crystal & space group & theory & remark & formation enthalpy [eV atom⁻¹] & lab value \\
\hline
Ba₃Y & Fm3̄m, No. 225 & rMS-RPBEl & - & 0.23 & - \\
NaFeO6Cl & P312 & AM05 & - & -0.51 & - \\
cubic antiperovskite La₃AlN & - & hybrid DFT (HSE06) & doubtful: it includes the strain energy of another functional's geometry & -0.87 & - \\
Rb₂TlSbO₄ & Imm2, No. 44 & MACE-MPA-0 (machine-learned potential) & - & -1.50 & - \\
Zr2Ti2PbSb & I4mm & DFT (r2SCAN) & - & -0.50 & - \\
SrSnP & P4/nmm & OFR2 & doubtful: it includes the strain energy of another functional's geometry & -0.82 & - \\
MgZn₃SeTe₂S & Pm, No. 6 & hybrid DFT (HSE06) & - & -0.81 & - \\
AgHg₂ScSe₃S & Cm, No. 8 & hybrid DFT (HSE06) & - & -0.74 & - \\
ScZrSnC & P6₃mc, No. 186 & MACE-MPA-0 (machine-learned potential) & - & -0.77 & - \\
Ba₂TaO₄ & I4/mmm, No. 139 & DFT (PBEsol) & - & -2.90 & - \\
K₂Mg₃PbP₄ & C222, No. 21 & PBEsol+D3(BJ) & doubtful: it includes the strain energy of another functional's geometry & -0.38 & - \\
Cr3Si-type Mo₃Al & - & DFT (r2SCAN) & - & -0.26 & - \\
Pb₃STeSe & Cmcm, No. 63 & hybrid DFT (HSE06) & - & -0.50 & - \\
BaSn₂O₃ & C2/c, No. 15 & AM05 & - & -1.82 & - \\
Na₂InSbI₆ & R3, No. 146 & r2SCAN+D3(BJ) & - & -1.04 & - \\
SnPb₃Ge₂Si₂ & C2, No. 5 & vdW-DF-C09 & doubtful: it includes the strain energy of another functional's geometry & 0.28 & - \\
Ti₂SnS₆ & P3̄m1, No. 164 & r2SCAN+rVV10 & - & -1.24 & - \\
Hf3SiC & Pm-3m & SevenNet-l3i5 (machine-learned potential) & - & -0.56 & - \\
Zr₃Ti₃MnCo₂Pd₃ & Cmm2, No. 35 & DFT-LDA & doubtful: it includes the strain energy of another functional's geometry & -0.48 & - \\
ScSeF & P6₃/mmc, No. 194 & DFT-LDA & - & -2.69 & - \\
YbLu₃Co₈ & P4̄m2, No. 115 & MACE-MPA-0 (machine-learned potential) & - & -0.26 & - \\
W₃Te₅Se & Cm, No. 8 & DFT (r2SCAN) & doubtful: it includes the strain energy of another functional's geometry & -0.15 & - \\
In₂Ga₄AlAsSb₆ & Cm, No. 8 & DFT (PBEsol) & - & -0.12 & - \\
LaNi & R3̄m, No. 166 & DFT-LDA & doubtful: it includes the strain energy of another functional's geometry & -0.20 & LaNi (Cmcm): formation enthalpy = -0.257 eV/atom (298 K, high temperature calorimetry) \\